Q: What does r2SCAN with HSE06 band edges give for Fe_Al in InAl3P4 in P-43m (alloy with ordered site occupancies) (remark: this method missed its lab check)?
A: The minimum stable charge state is -1 e.